Computed values

| Formula | Symmetry | Method | Static Kurtz–Perry coefficient dKP [pm/V] | Static second-harmonic d coefficient for like polarizations in the most favorable direction [pm/V] |
|---|---|---|---|---|
| K2ZnBr4 | P2_1, #4 | r2SCAN, static, by perturbation theory | 0.44 | 1.00 |